Simulation summary

CCSD(T)//ωB97X-D3(BJ) predicts that the gas-phase dissociation GaMe(CF3) → GaMe + CF3 (remark: not checked against measurements) has a bond dissociation energy (BDE) at 0 K of 1.40 eV.

PBEsol gives an isolated Cu adatom on F-terminated TiN(111) (a full F monolayer in place of the next N layer) (unreacted with the surface) (remark: the same calculation in r2SCAN+rVV10 missed its lab check; an idealized termination) an adatom adsorption energy vs. free atom, sign chosen so that positive means bound of 0.07 eV.

r²SCAN on HSE06 geometries predicts that silver substituting for zinc in wurtzite zinc(II) oxide (charge +1, spin 1, about Cs symmetry, nucleus: Zn with 4 O at 1.95 to 1.99 Å, 3.17 Å from the atom with the most spin, mean of 2 alike) (remark: the isotropic part lacks core polarization) has an isotropic part of the zinc-67 hyperfine coupling of -4.82 MHz and a ⁶⁷Zn dipolar hyperfine coupling T (A∥ = a_iso + 2T) of -0.79 MHz.

HSE06-D3(BJ)//r²SCAN+rVV10 with a CCSD(T) cluster correction predicts that the reaction Si2H6(g) → Si2H5* + H* (dissociative adsorption) at the two atoms of the upper terrace's last dimer (bare Si and bare Si) on otherwise H-covered Si(001)-2×1 with rebonded SB steps (4.73 nm² cell) (remark: not checked against measurements; a bare dimer is flat rather than buckled in some state) has a ΔE_rxn from the separated reactants to the product of -2.37 eV.

ωB97M-V/SMD//B3LYP-D4 gives the second transition state in the aqueous cleavage of the Si-N bond of Si(NH2)3-NHBH2 (a cluster model of SiBN) by HF with H3O⁺ (3 further explicit waters, etchant at 1 mol/L, its parts already together, associative path; at this point: H transfer) a Wiberg bond index (WBI) for the Si-N bond to the departing group of 0.70, an intrinsic atomic orbital (IAO) charge on the Si center of 1.75 e and an IAO-derived partial atomic charge on the N being displaced of -0.95 e.

scalar-relativistic CCSD(T) predicts that an isolated neutral Li–Na atom pair (lowest electronic state found, classical scattering by the repulsive part of the potential, by centre-of-mass energy) (remark: not checked against measurements) has an elastic momentum-transfer cross section Qm at 100 eV of 1.23 Å², an elastic momentum-transfer cross section Qm at 300 eV of 0.536 Å², an elastic momentum-transfer cross section Qm at 1000 eV of 0.167 Å² and an elastic momentum-transfer cross section Qm at 3000 eV of 0.0506 Å².

HSE06 gives N on O's site in cubic Sc2O3 in Ia-3 (in its lowest form at each charge) (remark: not checked against measurements) a ΔE_form at ε_vol = -1.5% (hydrostatic), q = -1, EF at VBM of 56 meV, a ΔE_form at ε_vol = +1.5% (hydrostatic), q = -1, EF at VBM of -55 meV, a strain-induced change in formation energy of the defect in charge state -1 with the Fermi level at the valence band maximum, most favourable orientation, (001) biaxial strain of -2% of 5 meV, a strain-induced change in formation energy of the defect in charge state -1 with the Fermi level at the valence band maximum, most favourable orientation, (001) biaxial strain of +2% of -188 meV, a ΔE_form (-1% strain, uniaxial stress ∥ [110], q = -1, EF at VBM, most stable orientation) of -6 meV and a ΔE_form (+1% strain, uniaxial stress ∥ [110], q = -1, EF at VBM, most stable orientation) of -42 meV.

ωB97M-V//PBE0-D3(BJ) gives the gas-phase reaction [ZnMe(NEtMe)]2 → 2 ZnMe(NEtMe) (remark: not checked against measurements) a 298 K dissociation enthalpy of 129.4 kJ/mol, a ΔGr at 298 K and 1 bar of 71 kJ/mol, a ΔGr at 500 K and 1 bar of 29 kJ/mol and a ΔGr at 700 K and 1 bar of -12 kJ/mol.

HSE06 on r²SCAN geometries predicts that the 14 Ga atoms in amorphous multicomponent oxide with In, Ga and Zn cations in a mole ratio of 3:1:1 (defect-free, quenched sample 3) (remark: such values missed their lab check; a learned potential made the glass) has an overall mean magnitude of the ⁷¹Ga NMR quadrupolar coupling C_Q of 17.5 MHz and a ⟨abs(C_Q)⟩ of ⁷¹Ga over the 12 sites with 4 Ga–O bonds each of 18.0 MHz.

r²SCAN+rVV10 gives tetrakis(tert-butoxo)hafnium adsorbed on a full inhibitor layer of butanethiol (bound by BuSH → C4H9S* + ½ H2; 6.1 per nm²), less one molecule per cell, on pristine Cu(111) (1.48 nm² cell) (remark: not checked against measurements) a molecular E_ads, negative for exothermic adsorption of -0.88 eV.

HSE06 gives polar orthorhombic (Pca21) Hf0.5Zr0.5O2 with Al on 6.25% of the cation sites, compensating vacancies on 1.56% of the O sites and uncompensated vacancies on 3.12% of the O sites (stress-free, one quasi-random Hf15Zr15Al2O61 cell, single domain, axis 1 the long one and 3 along the polarization as counted from fluorite) (remark: not checked against measurements) a piezoelectric tensor component e33 of -1.36 C/m2, a piezoelectric tensor component e31 of -2.02 C/m2, a piezoelectric tensor component e32 of -1.23 C/m2, a piezoelectric tensor component e15 of -0.33 C/m2 and a piezoelectric tensor component e24 of 0.83 C/m2.

LAK on r²SCAN geometries gives an O atom (bonded to 3 Ga; 3.49 Å from the defect) at interstitial H (charge +1; as a hydroxyl; nearest metals Ga at 2.2 Å, Ga at 2.3 Å, Ga at 2.6 Å, Ga at 2.9 Å and Ga at 2.9 Å) in amorphous-phase Ga₂O₃ (remark: such values missed their lab check; a learned potential made the glass; includes a lasting rearrangement of the glass) a C_Q (e²qQ/h) of ¹⁷O of 4.43 MHz.

RPBE//r²SCAN+rVV10 gives the etch step (*N)2SiF2 + H2O(g) → (*N)SiF2(OH) + *NH (H2O breaking the Si-N back bond; once the site has reacted with 1 HF) on amorphous Si3N4 with 4.3 F and 4.3 NH per nm² (at a site where one Si atom starts bonded to F at 1.58, F at 1.58, N at 1.73, N at 1.74 Å, 1.16 nm² cell) (remark: r2SCAN+rVV10 missed its lab check on barriers; its edge-sharing tetrahedra may be unusually reactive; one patch of a glass that a learned potential made; one site of one small amorphous model; the surface is metastable, as it has a lower form) an activation energy from the adsorbed state of 1.53 eV, a saddle-point energy relative to the separated reactants of 1.38 eV and a reverse reaction barrier of 1.64 eV.

optB88-vdW//rev-vdW-DF2 predicts that the reaction NH2* + O* → NH* + OH* on Si-terminated tetragonal MoSi2(112) (remark: not checked against measurements) has a reaction energy with each species adsorbed separately of 0.00 eV.

ωB97M-V/SMD//B3LYP-D4 predicts that the first intermediate in the aqueous cleavage of the Si-O bond of Si(OH)3-OSiH3 (a cluster model of SiO2) by water (6 further explicit waters, in pure water, associative path; at this point: adduct) has a Wiberg bond index (WBI) for the Si-O bond to the departing group of 0.51, an intrinsic atomic orbital (IAO) charge on the Si center of 1.86 e and an IAO-derived partial atomic charge on the O being displaced of -1.02 e.

ωB97X-D3(BJ) gives the gas-phase reaction SiH₂Cl₂ + CH₃CH(CH₃)OH → SiHCl₂OCH(CH₃)₂ + H₂ a ΔS‡(298 K, 1 bar) relative to separated reactants on the singlet surface of -178.6 J/(mol K) and a zero-point energy of the singlet transition state relative to the separated reactants of -5.9 kJ/mol.

r²SCAN on r²SCAN+rVV10 geometries gives α-quartz SiO₂(0001) with a geminal silanol density of 9.7 nm⁻² an optical dielectric constant ε∞ at the center of a thin slab, perpendicular to the surface of 2.4.

HISS predicts that one H sitting in an O vacancy of amorphous In-Zn oxide having In:Zn = 1:1 (remark: a learned potential made the glass; not checked against measurements; in r2SCAN it would probably ionise first at some sites) has a σ(Em,min) over sites, metal-bound H → OH, q = +1 of 0.35 eV.

LAK + Boltzmann transport with a constant mean free path predicts that HfRuSi in P-62m, no. 189 (r2SCAN structure) (remark: the same calculation in r2SCAN missed its lab check; so anisotropic that a polycrystal's value can lie far from the mean) has a Hall carrier concentration nH at 295 K (from the magnitude of the mean RH) of 1.22 ×10²² cm⁻³ and a ratio of Hall mobility to mean free path (in nm) at 295 K of 3.31 cm²/(V s).

LAK + Landauer transport gives the hcp Ru(0001) / AlAu2-terminated P21/m AuAl(101) junction (listed from the bottom up, matched at 10:2 surface cells, strained by up to 2.7%, each crystal's close-packed rows turned from the last one's by 8°) (remark: the same calculation in r2SCAN missed its lab check on sharp joins of pure metals; an idealized interface) an area-normalized resistance of 2.23 fΩ m², a mean reflection coefficient for electrons arriving from the bottom Ru layer of 82.5 %, an average electron reflection probability on incidence from the upper AuAl of 49.5 % and a Landauer conductance per unit area of 0.2961 ×10¹⁵ S/m².

LDA gives wz-Al₀.₇₅Sc₀.₂₅N with Zr and compensating vacancies on 6.25% and 2.08% of the cation lattice sites, respectively ((0001) film at -1% biaxial strain, one quasi-random Al32Sc12Zr3N48 cell, single domain) (remark: the same calculation in r2SCAN+rVV10 missed its lab check) a substrate-clamped piezoelectric constant d33,f in the out-of-plane direction of 12.68 pm/V.

(RPA+rSE)@PBEsol//r²SCAN+rVV10 predicts that the reaction HF(g) → HF(surface, split or whole) on hydroxylated monoclinic HfO₂(-111) with 2.3 terminal and 2.3 bridging OH per nm², after adsorption of 4.6 HF per nm² (1.31 nm² cell) (remark: not checked against measurements; a rebuilt layer, which a real surface needn't reach; rSE may overbind here) has an average ΔE of reaction over the coverage range from zero to the present coverage of -1.80 eV.

CCSD(T)//ωB97X-D3(BJ) gives the fragmentation of gaseous IrF₂(OH) into IrF₂ and OH⁻ upon electron capture (remark: not checked against measurements) a 0 K thermochemical limit for the reaction of 0.83 eV.

HSE06 gives a three-coordinated Si dangling-bond site (neighbours: two Si, one O) near the interface of Al-doped HfO₂/SiO₂ on a Si(001) substrate (0.5 Å into the Si from interface 4, the lower (001) face of Si against SiO2) (remark: one site in one model; this method failed its lab check) a Fermi energy relative to the Si VBM at which charge states 0 and -1 are equally stable of 1.13 eV, an EC − Et (0/-1, Si) of 0.00 eV, a (0/-1) charge transition level above the VBM of amorphous HfO₂ of 4.69 eV, a trap level (0/-1) below EC of a-HfO₂ of 0.87 eV, a (0/-1) charge transition level above the VBM of amorphous SiO₂ of 4.94 eV and a trap level (0/-1) below EC of a-SiO₂ of 2.53 eV.

r²SCAN+rVV10//rev-vdW-DF2 predicts that H₂ on Ru(0001) with 11.8 preadsorbed O atoms per nm² (1.02 nm² cell) (remark: the same calculation in rev-vdW-DF2 missed its lab check on clean surfaces; a stray imaginary mode, so a lower structure may lie near) has an adsorption energy (negative values indicate binding) of -0.08 eV.

scalar-relativistic r²SCAN predicts that an isolated neutral Cr–Fe atom pair (lowest electronic state found) has a highest occupied molecular orbital energy at a separation of 0.2 Å of -3.20 eV, a highest occupied molecular orbital energy at a separation of 0.25 Å of -5.27 eV, a highest occupied molecular orbital energy at a separation of 0.3 Å of -5.79 eV, a highest occupied molecular orbital energy at a separation of 0.35 Å of -6.39 eV, a highest occupied molecular orbital energy at a separation of 0.4 Å of -6.00 eV and a highest occupied molecular orbital energy at a separation of 0.45 Å of -4.40 eV.

r2SCAN predicts that H-doped InGaZnO₄ (R3m, 6.25% of O sites substituted, 3.1×10²¹ cm⁻³) (crystal with Ga and Zn in separate layers, periodic array of neutral dopants, site beside 1 Ga and 3 Zn, at the undoped r2SCAN lattice, no spin-orbit coupling) (remark: the same calculation in HSE06 missed its lab check; the Fermi level is uncertain) has a height of the Fermi level above the valence band top of 3.822 eV and an absorption-edge blueshift of 2.078 eV.

r²SCAN+rVV10 gives polar orthorhombic ZrO₂ with both Sn substitution (3.12% of cation sites) and uncompensated O-site vacancies (1.56% of O sites) (stress-free, one quasi-random Zr31SnO63 cell, uniform polarization reversal through the tetragonal structure) (remark: this method missed its lab check; real films switch at far lower fields) an intrinsic coercive field from the maximum slope of the switching path, forward of 8.6 MV/cm and a backward-switching intrinsic Ec, from the steepest gradient of the energy–polarization path of 4.5 MV/cm.

rev-vdW-DF2 gives an ordered monolayer of the thiol C6H6S (R-SH → RS* + H*, R = phenyl, H* on a surface anion) on bare anatase TiO₂(101) slab (2.58 molecules per nm², 1 per cell) (remark: not checked against measurements; protons moved, so the layer isn't quite the equation's product) an energy of reaction per attached molecule starting from the unfunctionalised substrate and the gas (negative if downhill) of -1.21 eV and a grafting energy per unit area from the vapour onto the ungrafted surface (negative = favourable) of -3.1 eV/nm².

LAK + Landauer transport gives the asymmetric 46.4° grain boundary (12 -11 5)/(16 -3 -5) (Σ29) in bcc W (remark: the same calculation in r2SCAN missed its lab check) an area-normalized resistance of 1.73 fΩ m², an electron reflection coefficient R (mean), (12 -11 5) side incidence of 54.6 %, an electron reflection coefficient R (mean), (16 -3 -5) side incidence of 57.2 % and a Landauer conductance per unit area of 0.3234 ×10¹⁵ S/m².

HSE06 gives Ge on N's site in wurtzite GaN in P63mc (charge +1, spin 1, about C3v symmetry, nucleus: N with 4 Ga at 1.92 to 1.97 Å, 3.24 Å from the atom with the most spin, mean of 6 alike) a local p-channel spin population (PAW-sphere projection) of 0.058 electrons.

HSE06 on r²SCAN geometries gives an O atom (neighbours Ga at 1.85 Å (which has 4 O), Ga at 1.89 Å (4 O), In at 2.15 Å (6 O); 2.51 Å from the defect) at an O vacancy (charge +2; the missing O was bonded to 2 Ga and 1 Zn; nearest metals Zn at 1.6 Å, Ga at 2.3 Å, Ga at 2.3 Å, Ga at 2.6 Å and Ga at 3.2 Å) in amorphous-phase InGaZnO₄ (remark: such values missed their lab check; a learned potential made the glass) a C_Q (e²qQ/h) of ¹⁷O of 4.61 MHz and a ηQ of 0.40.